monoclinic tantalum niobium phosphide (TaNbP2) (Pc) by SCAN (remark: doubtful: it includes the strain energy of another functional's geometry) -> energy of mixing from NbP and TaP in the I41md structure -0.768 meV/atom